{"formula": "FSG (SiOF) with 7 at.% F (modeled as Si36F8O68)", "case": "one NO molecule", "xc": "transition-state theory on r2SCAN on r2SCAN+rVV10 geometries", "remark": "not checked against measurements; the glass is a bond-switching model; the search can miss sites where the gas takes an electron or reacts; uncertain by an order of magnitude or more; a real film may be far more permeable; in some cells a lower path may be missing", "log₁₀[P/(mol m⁻¹ s⁻¹ Pa⁻¹)] for the dilute gas at 25 °C, 5-cell median": -25.6, "log₁₀[P/(mol m⁻¹ s⁻¹ Pa⁻¹)] for the dilute gas at 200 °C, 5-cell median": -21.7, "log₁₀[P/(mol m⁻¹ s⁻¹ Pa⁻¹)] for the dilute gas at 400 °C, 5-cell median": -19.7, "log₁₀[P/(mol m⁻¹ s⁻¹ Pa⁻¹)] for the dilute gas at 900 °C, 5-cell median": -17.5}
{"formula": "decomposition of adsorbed Ni(cyclo[CCHCHCHCH])(NO) to adsorbed Ni(NO) and adsorbed cyclo[CCHCHCHCH] on the Al/Ni termination of NiAl(110)", "xc": "r2SCAN+rVV10//rev-vdW-DF2", "remark": "this method puts whole depositions too far uphill", "reaction energy with each species adsorbed separately [eV]": 0.99}